Q: What does r2SCAN meta-GGA give for Si (P63/mmc) (hexagonal-diamond structure, in shear on (0001) along [2-1-10], other stresses relaxed)?
A: The initial shear modulus is 54 GPa.

Q: What does r2SCAN meta-GGA give for N1 Sc1 (Fm-3m) (in shear on (111) along [11-2], other stresses relaxed)?
A: The initial shear modulus is 161 GPa.

Q: What does r2SCAN meta-GGA give for CuI (F-43m) (in shear on (111) along [11-2], other stresses relaxed)?
A: The initial shear modulus is 11.5 GPa.

Task: estimate the r2SCAN meta-GGA result for Zr (P63/mmc) (in shear on (0001) along [2-1-10], other stresses relaxed).
Answer: initial shear modulus 34 GPa